Computed values

diamond cubic Si (Fd-3m), C on Si's site next to N on Si's site, charge 0, spin 1/2, about C3v symmetry, nucleus: Si with 4 Si at 2.35 to 2.38 Å, 3.38 Å from the atom with the most spin, mean of 3 alike by DD-PBE0 on HSE06 geometries (remark: sensitive to the k-mesh) => Voronoi spin population of the atom 0.045 electrons